## pristine α-Al₂O₃(11̄02), surface O atom (bonded to H and 3 Al; donating an H bond to O; 0.1 Å above the adsorbate-free surface's top heavy atom) beside reacted acetic acid (split into C2H3O2 (on Al) and H (on O)), adsorption density 0.82 nm⁻²
r2SCAN on r2SCAN+rVV10 geometries results
remark: other products may be lower
O Bader charge (ground state): -1.52 e
Bader charge of O with the core hole (hole charge included): -0.92 e

## monoclinic ZrO2 [P21/c], Cl on O's site next to Ge on Zr's site, charge -1, on the O site with 3 Zr at 2.05 to 2.16 Å
r2SCAN results
mean Bader charge per atom for 2 O atoms lying 2.3 Å from the defect center: -1.29 e
atoms-in-molecules (AIM) charge of one oxygen atom 2.5 Å from the defect's center: -1.31 e
atoms-in-molecules (AIM) charge of one oxygen atom 2.6 Å from the defect's center: -1.32 e
atoms-in-molecules (AIM) charge of one oxygen atom 3.0 Å from the defect's center: -1.33 e
atoms-in-molecules (AIM) charge of one zirconium atom 3.1 Å from the defect's center: 2.62 e
atoms-in-molecules (AIM) charge of one zirconium atom 3.2 Å from the defect's center: 2.65 e